DFT results

formula & case & functional & remark & log10(P in mol/m/s/Pa) for the given cell, dilute-gas regime, 200 °C & log10(P in mol/m/s/Pa) for the given cell, dilute-gas regime, 400 °C & log10(P in mol/m/s/Pa) for the given cell, dilute-gas regime, 900 °C \\
\hline
low-density amorphous SiO$_{2}$ & one HCl molecule, at the migration bottleneck of one glass model, inside a ring with 10 Si and 10 O members, centred 2.72 Å from the nearest atom before gas insertion, tightest contact 2.35 Å from guest H to host O & transition-state theory on r2SCAN+rVV10 & not checked against measurements; the glass is a bond-switching model; uncertain by an order of magnitude or more; a real film may be far more permeable & -13.6 & -13.8 & -13.8 \\